First-principles data

Si3≡C• dangling bond near the SiO<sub>2</sub>/4H-SiC polar-face interfaces, model 2, 1.0 Å into the 4H-SiC from interface 2, the C face, (000-1), of 4H-SiC against SiO2 by DFT-HSE06 (remark: one site in one model; this method missed its lab check) => isotropic C-13 hyperfine coupling of the atom with the most spin (charge state 0) 102.7 MHz
electron-impact ion-pair formation from gas-phase RuO<sub>2</sub>(OH)<sub>2</sub> yielding RuO<sub>2</sub>(OH)⁺ and OH⁻ by CCSD(T)//ωB97X-D3(BJ) (remark: not checked against measurements; some of this molecule's thresholds have a large triples correction) => thermochemical threshold energy at 0 K 10.91 eV
gas-phase reaction InEt2(hmds) + HF → InEtF(hmds) + C2H6, hmds: bis(trimethylsilyl)amido by r2SCAN-D4//PBE0-D3(BJ) (remark: not checked against measurements; the barrier from the reactants' complex may be much higher) => activation enthalpy at 298 K (one step, from separated reactants) -3.8 kJ/mol
NiCp2 adsorbed on bare W(110), coverage 0.88 per nm², intact by vdW-DF2 (remark: partly dissociated, with a bond stretched by over 18%) => shortest bond from adsorbate Ni to surface W 2.50 Å
3-layer InSe slab with the stacking sequence AbbA BccB CaaC, sites lettered from the bottom, anions in capitals by DFT (LDA) (remark: not checked against measurements) => valence band maximum relative to the vacuum above -5.636 eV, conduction band minimum relative to the vacuum above -4.828 eV
freestanding (100)-oriented film of rocksalt MgO (Fm-3m, 8 cation layers thick), 2×2 cell, with 1 × (O added as a peroxide) on each face per 35 Å² cell by r2SCAN+rVV10 (remark: not checked against measurements) => surface energy (mean of both faces, relative to the crystal and free O2 at 0 K) 1.62 J/m², energy relative to the bulk rock salt (Fm-3m) phase and free O2 at 0 K 222.1 meV per cation, energy change from the bare film (per O added as a peroxide, taking up O2, negative if favorable) 0.745 eV, magnitude of the difference between its faces' vacuum levels 0.00 eV, change in ionisation energy from the bare film (from the bulk band edge, mean of both faces) 1.01 eV
pristine Cu(111), tricarbonyl(trimethylenemethane)ruthenium adsorbed on a full inhibitor layer of hexafluoroacetylacetone (enol) (bound by Hhfac → C5HO2F6* + ½ H2; 2.7 per nm²), 1.48 nm² cell by r2SCAN+rVV10 => shortest distance from the molecule's H to an inhibitor's F 2.53 Å, height of the precursor's Ru above the undisturbed layer's top heavy atom 2.5 Å, net Bader charge of the adsorbed molecule 0.02 e
gallium zinc oxide (amorphous, 1 Ga per 2 Zn), Zn atom (bonded to 4 O; 2.36 Å from the defect) at an O vacancy (charge +2; the missing O was bonded to 4 Zn; nearest metals Zn at 2.1 Å, Zn at 2.4 Å, Zn at 2.5 Å, Zn at 2.9 Å and Ga at 3.0 Å) by LAK on r2SCAN geometries (remark: such values missed their lab check; a learned potential made the glass; includes a lasting rearrangement of the glass) => quadrupole coupling C_Q of ⁶⁷Zn 24.8 MHz
Ir (space group Fm-3m), hop of a single Zn impurity into an adjacent Ir vacancy, 2.72 Å jump with fractional vector 0, 0.5, 0.5 by DFT-PBEsol (remark: not checked against measurements) => energy barrier 0.58 eV
elementary step acac* + CH<sub>3</sub>CH<sub>2</sub>OH* -> Hacac* + CH<sub>3</sub>CH<sub>2</sub>O* on the Mo(110) surface, Hacac: acetylacetone (enol), acac: acetylacetonate by harmonic transition-state theory on optB88-vdW//rev-vdW-DF2 (remark: the same calculation in rev-vdW-DF2 missed its lab check on barriers; a lower minimum lies just before the saddle) => log10 of the forward rate constant in s⁻¹ (200 °C, per site at unit coverages) 11.5, log10 of the forward rate constant in s⁻¹ (300 °C, per site at unit coverages) 11.6, log10 of the forward rate constant in s⁻¹ (400 °C, per site at unit coverages) 11.7
HCl-adsorbed a-Al<sub>2</sub>O<sub>3</sub> (7.2 HCl/nm², initially bare surface), 1.11 nm² cell by r2SCAN+rVV10 (remark: a rebuilt layer, which a real surface needn't reach; from a provisional projection; one patch of a glass that a learned potential made) => mean ICOHP of the intact back bonds to O before the modification (surface Al bonded to 1 Cl of the added atoms) -5.72 eV, mean ICOHP of the intact back bonds to O after the modification (surface Al bonded to 1 Cl of the added atoms) -5.13 eV
Hf(MeCp)2Me(OMe) adsorbed on bare Cu2O(111), coverage 0.81 per nm², intact by r2SCAN+rVV10 (remark: at best metastable, as a reacted form is lower in r2SCAN+rVV10) => net Bader charge on the adsorbate 0.09 e, vacuum level shift on adsorption -1.01 eV